Simulation summary

When the Cu_i^{0} defect in BaOsBiO6 (P312) (27-atom cell, from the pure elements) is calculated with SevenNet-0 (machine-learned potential), the ΔE_f is 1.65 eV. We ran DFT (PBEsol) on MnFeAs(110) (F-43m) (5.7 Å film) (remark: doubtful) and found that its surface energy γ is 1.92 J/m2. We ran r2SCAN meta-GGA on a (001) film of TaRh2 (about 12 Å thick) and found that its computed electronic band gap is 0.00 eV. We ran HISS+SOC on RbSb2Se4(110) (P-1) (10.6 Å film) and found that its computed E_g (direct) is 2.344 eV.